ilmenite cadmium metastannate, -1.2% biaxial strain in the (10-10) plane / DFT (r2SCAN) / energy relative to the unstrained cell: 2.585 meV/atom / mean in-plane stress, positive in tension: -2.665 GPa
MgYAu$_{2}$Cd$_{2}$ [P-3m1, trigonal], +1% biaxial strain in the (0001) plane / DFT (r2SCAN) / lattice constant a: 4.773 Å / lattice constant c: 6.510 Å / density: 9.464 g/cm³ / mean distance to the nearest neighbour: 2.892 Å / shortest distance from Cd to its first shell of neighbours: 2.766 Å / longest distance from Cd to its first shell of neighbours: 3.472 Å